Simulation summary

Compound & Symmetry & Functional & Result \\
\hline
Nb11VB12 & Pm & DFT (r2SCAN) & E_form -0.8 eV/atom \\
rhombohedral O6Sn3W & R3, No. 146 & rev-vdW-DF2 & volume 18 Å³/atom \\
tetragonal Cu2PtSe4Si (110) & I-42m, No. 121 & DFT (r2SCAN) & surface energy γ 0.1 J/m^2 \\
Li10Lu10O19 & P2 & DFT (r2SCAN) & E_form -3.1 eV/atom \\